Compound	Symmetry	Case	Method	Result
BeCN2	I-42d	+1.5% biaxial strain in the (001) plane, other dimensions held	DFT (r2SCAN)	mean electron mass 0.89 electron masses
Fe2Pt3Pd7	C2/m	-	PBEsol+SOC	density of states within about 0.4 eV of the Fermi level 1.055 states/eV per atom; largest spin moment on one atom 3.214 μB; largest orbital moment on one atom, in size 0.071 μB